First-principles data

When Mo_Rh at the unstable stacking fault along the 1/6[112̄] slip path on (111) in cubic rhodium [No. 225] is calculated with RPBE on r2SCAN geometries (remark: not checked against measurements), the segregation energy at the site closest to the fault plane (negative = bound) is 0.066 eV and the E_seg at the most stable site near the fault, negative for binding is -0.117 eV.